the third intermediate in the aqueous cleavage of the Si-N bond of Si(SiH3)(NH2)2-NHSiH3 (a cluster model of silicon-rich nitride) by HF, 3 further explicit waters, etchant at 1 mol/L, associative path; at this point: adduct by ωB97M-V/SMD//B3LYP-D4 -> Si-N Wiberg bond order (bond to the leaving group) 0.62, IAO partial charge of the central Si 1.47 e, leaving-nitrogen IAO charge -1.16 e
fourth transition state in the aqueous cleavage of the Si-N bond of Si(NH2)3-N(SiH3)2 (a cluster model of silicon nitride) by HF with H3O⁺, 3 further explicit waters, etchant at 1 mol/L, its parts already together, associative path; at this point: Si-F forms by ωB97M-V/SMD//B3LYP-D4 -> Si-N Wiberg bond order (bond to the leaving group) 0.76, IAO partial charge of the central Si 1.75 e, leaving-nitrogen IAO charge -1.33 e, WBI(Si–F, forming) 0.08
the second intermediate in the aqueous cleavage of the Si-N bond of Si(OH)3-N(SiH3)2 (a cluster model of silicon nitride) by NH2OH (by its O), 3 further explicit waters, etchant at 1 mol/L, associative path; at this point: adduct by ωB97M-V/SMD//B3LYP-D4 -> Si-N Wiberg bond order (bond to the leaving group) 0.33, IAO partial charge of the central Si 1.84 e, leaving-nitrogen IAO charge -1.11 e
fifth transition state in the aqueous cleavage of the Si-N bond of Si(NH2)2F-NHSiH3 (a cluster model of silicon nitride) by F⁻, 4 further explicit waters, etchant at 1 mol/L, associative path; at this point: Si-N breaks by ωB97M-V/SMD//B3LYP-D4 -> Si-N Wiberg bond order (bond to the leaving group) 0.13, IAO partial charge of the central Si 1.88 e, leaving-nitrogen IAO charge -0.99 e
first transition state in the aqueous cleavage of the Si-N bond of SiF3-NHSiH3 (a cluster model of silicon nitride) by water, 3 further explicit waters, in pure water, associative path; at this point: Si-O forms by ωB97M-V/SMD//B3LYP-D4 -> Si-N Wiberg bond order (bond to the leaving group) 0.85, IAO partial charge of the central Si 2.04 e, leaving-nitrogen IAO charge -1.20 e, WBI(Si–O, forming) 0.12
second transition state in the aqueous cleavage of the Si-N bond of Si(NHSiH3)2F-NHSiH3 (a cluster model of silicon nitride) by water (helped by F⁻), 3 further explicit waters, etchant at 1 mol/L, associative path; at this point: 2 H transfers by ωB97M-V/SMD//B3LYP-D4 -> Si-N Wiberg bond order (bond to the leaving group) 0.59, IAO partial charge of the central Si 1.77 e, leaving-nitrogen IAO charge -1.07 e
third intermediate in the aqueous cleavage of the Si-N bond of Si(NH2)2(OH)-NHSiH3 (a cluster model of silicon nitride) by acid hydrolysis with H3O⁺, 3 further explicit waters, etchant at 1 mol/L, associative path; at this point: adduct by ωB97M-V/SMD//B3LYP-D4 -> Si-N Wiberg bond order (bond to the leaving group) 0.68, IAO partial charge of the central Si 1.75 e, leaving-nitrogen IAO charge -1.19 e
the third intermediate in the aqueous cleavage of the Si-N bond of SiF3-N(SiH3)2 (a cluster model of silicon nitride) by water (helped by H3PO4), 3 further explicit waters, etchant at 1 mol/L, associative path; at this point: adduct by ωB97M-V/SMD//B3LYP-D4 -> Si-N Wiberg bond order (bond to the leaving group) 0.45, IAO partial charge of the central Si 2.00 e, leaving-nitrogen IAO charge -1.11 e, new-bond Si–O Wiberg index 0.70
silicon nitride cluster model Si(NH2)2(OH)-NHSiH3 at the first transition state of its NH3-facilitated Si–N hydrolysis in water, 3 further explicit waters, etchant at 1 mol/L, associative path; at this point: Si-O forms and H transfer by ωB97M-V/SMD//B3LYP-D4 -> Si-N Wiberg bond order (bond to the leaving group) 0.73, IAO partial charge of the central Si 1.74 e, leaving-nitrogen IAO charge -1.18 e, WBI(Si–O, forming) 0.33
third TS of aqueous Si–N bond scission by HF in Si(OH)3-NHSiF3 (a molecular model of silicon nitride), 3 further explicit waters, etchant at 1 mol/L, associative path; at this point: Si-N breaks by ωB97M-V/SMD//B3LYP-D4 -> Si-N Wiberg bond order (bond to the leaving group) 0.23, IAO partial charge of the central Si 1.94 e, leaving-nitrogen IAO charge -1.02 e
first transition state in the aqueous cleavage of the Si-N bond of Si(NHSiH3)2F-NHSiH3 (a cluster model of silicon nitride) by water (helped by NH4⁺), 3 further explicit waters, etchant at 1 mol/L, associative path; at this point: Si-O forms by ωB97M-V/SMD//B3LYP-D4 -> Si-N Wiberg bond order (bond to the leaving group) 0.78, IAO partial charge of the central Si 1.82 e, leaving-nitrogen IAO charge -1.18 e, WBI(Si–O, forming) 0.12
first intermediate in the aqueous cleavage of the Si-N bond of Si(OH)3-N(SiH3)2 (a cluster model of silicon nitride) by HF2⁻ with NH4⁺, 3 further explicit waters, etchant at 1 mol/L, its parts already together, associative path; at this point: adduct by ωB97M-V/SMD//B3LYP-D4 -> Si-N Wiberg bond order (bond to the leaving group) 0.70, IAO partial charge of the central Si 1.86 e, leaving-nitrogen IAO charge -1.33 e, new-bond Si–F Wiberg index 0.46
fourth transition state in the aqueous cleavage of the Si-N bond of Si(NHSiH3)2(NH2)-NH2 (a cluster model of silicon nitride) by water (helped by H3PO4), 3 further explicit waters, etchant at 1 mol/L, associative path; at this point: H transfer by ωB97M-V/SMD//B3LYP-D4 -> Si-N Wiberg bond order (bond to the leaving group) 0.45, IAO partial charge of the central Si 1.69 e, leaving-nitrogen IAO charge -0.75 e
third intermediate in the aqueous cleavage of the Si-N bond of Si(NHSiH3)2F-NHSiH3 (a cluster model of silicon nitride) by H2O2 (keeping its O-O bond), 3 further explicit waters, etchant at 1 mol/L, associative path; at this point: adduct by ωB97M-V/SMD//B3LYP-D4 -> Si-N Wiberg bond order (bond to the leaving group) 0.49, IAO partial charge of the central Si 1.78 e, leaving-nitrogen IAO charge -0.94 e, new-bond Si–O Wiberg index 0.52
second transition state in the aqueous cleavage of the Si-N bond of Si(OH)3-N(SiH3)2 (a cluster model of silicon nitride) by HF with H3PO4, 3 further explicit waters, etchant at 1 mol/L, its parts already together, associative path; at this point: 2 H transfers by ωB97M-V/SMD//B3LYP-D4 -> Si-N Wiberg bond order (bond to the leaving group) 0.71, IAO partial charge of the central Si 1.87 e, leaving-nitrogen IAO charge -1.33 e
the fourth transition state in the aqueous cleavage of the Si-N bond of Si(NHSiH3)2(OH)-NHSiH3 (a cluster model of silicon nitride) by water (helped by NH3), 3 further explicit waters, etchant at 1 mol/L, associative path; at this point: Si-N breaks by ωB97M-V/SMD//B3LYP-D4 -> Si-N Wiberg bond order (bond to the leaving group) 0.22, IAO partial charge of the central Si 1.77 e, leaving-nitrogen IAO charge -0.98 e
third transition state for Si–N bond cleavage by aqueous H2PO4⁻ in the silicon nitride cluster model Si(OH)3-N(SiH3)2, 3 further explicit waters, etchant at 1 mol/L, associative path; at this point: Si-N breaks by ωB97M-V/SMD//B3LYP-D4 -> Si-N Wiberg bond order (bond to the leaving group) 0.20, IAO partial charge of the central Si 1.88 e, leaving-nitrogen IAO charge -1.14 e
third intermediate in the aqueous cleavage of the Si-N bond of Si(NH2)3-NHSi(NH2)3 (a cluster model of silicon nitride) by OH⁻, 3 further explicit waters, etchant at 1 mol/L, associative path; at this point: adduct by ωB97M-V/SMD//B3LYP-D4 -> Si-N Wiberg bond order (bond to the leaving group) 0.48, IAO partial charge of the central Si 1.71 e, leaving-nitrogen IAO charge -0.98 e, new-bond Si–O Wiberg index 0.72
the first intermediate in the aqueous cleavage of the Si-N bond of Si(NH2)(OH)2-N(SiH3)2 (a cluster model of silicon nitride) by HF with H3O⁺, 3 further explicit waters, etchant at 1 mol/L, its parts already together, associative path; at this point: adduct by ωB97M-V/SMD//B3LYP-D4 -> Si-N Wiberg bond order (bond to the leaving group) 0.73, IAO partial charge of the central Si 1.84 e, leaving-nitrogen IAO charge -1.34 e, new-bond Si–F Wiberg index 0.47
first intermediate in the aqueous cleavage of the Si-N bond of SiH(NH2)2-NHSiH3 (a cluster model of hydrogen-rich nitride or polysilazane) by F⁻, 3 further explicit waters, etchant at 1 mol/L, associative path; at this point: adduct by ωB97M-V/SMD//B3LYP-D4 -> Si-N Wiberg bond order (bond to the leaving group) 0.73, IAO partial charge of the central Si 1.54 e, leaving-nitrogen IAO charge -1.19 e, new-bond Si–F Wiberg index 0.38
third transition state for Si–N bond cleavage by aqueous OH⁻ in the silicon nitride cluster model Si(OH)3-NHSiF3, 3 further explicit waters, etchant at 1 mol/L, associative path; at this point: Si-N breaks by ωB97M-V/SMD//B3LYP-D4 -> Si-N Wiberg bond order (bond to the leaving group) 0.21, IAO partial charge of the central Si 1.90 e, leaving-nitrogen IAO charge -1.03 e
second intermediate in the aqueous cleavage of the Si-N bond of Si(NH2)3-NH2 (a cluster model of silicon nitride) by HF with H3O⁺, 3 further explicit waters, etchant at 1 mol/L, its parts already together, associative path; at this point: adduct by ωB97M-V/SMD//B3LYP-D4 -> Si-N Wiberg bond order (bond to the leaving group) 0.44, IAO partial charge of the central Si 1.76 e, leaving-nitrogen IAO charge -0.76 e, new-bond Si–O Wiberg index 0.72
fourth intermediate in the aqueous cleavage of the Si-N bond of Si(NH2)3-NHSiH3 (a cluster model of silicon nitride) by water (helped by ethylenediamine), 3 further explicit waters, etchant at 1 mol/L, associative path; at this point: adduct by ωB97M-V/SMD//B3LYP-D4 -> Si-N Wiberg bond order (bond to the leaving group) 0.42, IAO partial charge of the central Si 1.71 e, leaving-nitrogen IAO charge -0.95 e, new-bond Si–O Wiberg index 0.72
the third transition state in the aqueous cleavage of the Si-N bond of Si(NH2)F2-NHSiH3 (a cluster model of silicon nitride) by H3PO4, 3 further explicit waters, etchant at 1 mol/L, associative path; at this point: H transfer by ωB97M-V/SMD//B3LYP-D4 -> Si-N Wiberg bond order (bond to the leaving group) 0.60, IAO partial charge of the central Si 1.86 e, leaving-nitrogen IAO charge -1.10 e
fourth transition state in the aqueous cleavage of the Si-N bond of SiF3-NHSi(OH)3 (a cluster model of silicon nitride) by HF with H3O⁺, 3 further explicit waters, etchant at 1 mol/L, its parts already together, associative path; at this point: Si-N breaks and H transfer by ωB97M-V/SMD//B3LYP-D4 -> Si-N Wiberg bond order (bond to the leaving group) 0.05, IAO partial charge of the central Si 2.05 e, leaving-nitrogen IAO charge -1.04 e
first transition structure in the reaction where H3PO4 cleaves the Si–N bond of Si(OH)3–NHSi(OH)3 (a molecular model of silicon nitride) in water, 3 further explicit waters, etchant at 1 mol/L, associative path; at this point: Si-O forms by ωB97M-V/SMD//B3LYP-D4 -> Si-N Wiberg bond order (bond to the leaving group) 0.49, IAO partial charge of the central Si 1.87 e, leaving-nitrogen IAO charge -0.97 e, WBI(Si–O, forming) 0.20
the first intermediate in the aqueous cleavage of the Si-N bond of Si(NH2)3-NHSiH3 (a cluster model of silicon nitride) by H2PO4⁻, 3 further explicit waters, etchant at 1 mol/L, associative path; at this point: adduct by ωB97M-V/SMD//B3LYP-D4 -> Si-N Wiberg bond order (bond to the leaving group) 0.75, IAO partial charge of the central Si 1.71 e, leaving-nitrogen IAO charge -1.18 e, new-bond Si–O Wiberg index 0.52
silicon nitride cluster model Si(NH2)3-NH2 at the first transition state of its HF-facilitated Si–N hydrolysis in water, 3 further explicit waters, etchant at 1 mol/L, associative path; at this point: Si-O forms by ωB97M-V/SMD//B3LYP-D4 -> Si-N Wiberg bond order (bond to the leaving group) 0.83, IAO partial charge of the central Si 1.74 e, leaving-nitrogen IAO charge -1.05 e, WBI(Si–O, forming) 0.18
the first intermediate in the aqueous cleavage of the Si-N bond of SiF3-NHSiH3 (a cluster model of silicon nitride) by F⁻, 1 further explicit water, etchant at 1 mol/L, associative path; at this point: adduct by ωB97M-V/SMD//B3LYP-D4 -> Si-N Wiberg bond order (bond to the leaving group) 0.78, IAO partial charge of the central Si 2.00 e, leaving-nitrogen IAO charge -1.20 e
the first transition state in the aqueous cleavage of the Si-N bond of Si(NHSiH3)2(NH2)-NH2 (a cluster model of silicon nitride) by HF with H3O⁺, 3 further explicit waters, etchant at 1 mol/L, its parts already together, associative path; at this point: Si-F forms and 2 H transfers by ωB97M-V/SMD//B3LYP-D4 -> Si-N Wiberg bond order (bond to the leaving group) 0.51, IAO partial charge of the central Si 1.75 e, leaving-nitrogen IAO charge -0.77 e, WBI(Si–F, forming) 0.14
second intermediate in the aqueous cleavage of the Si-N bond of Si(NH2)2F-NHSiH3 (a cluster model of silicon nitride) by water, 4 further explicit waters, in pure water, associative path; at this point: adduct by ωB97M-V/SMD//B3LYP-D4 -> Si-N Wiberg bond order (bond to the leaving group) 0.78, IAO partial charge of the central Si 1.81 e, leaving-nitrogen IAO charge -1.18 e, new-bond Si–O Wiberg index 0.42
INT2 on the aqueous-phase pathway for Si–N bond breaking by H3PO4 in the Si(NH2)(OH)2-NHSiH3 cluster model of silicon nitride, 3 further explicit waters, etchant at 1 mol/L, associative path; at this point: adduct by ωB97M-V/SMD//B3LYP-D4 -> Si-N Wiberg bond order (bond to the leaving group) 0.46, IAO partial charge of the central Si 1.84 e, leaving-nitrogen IAO charge -0.93 e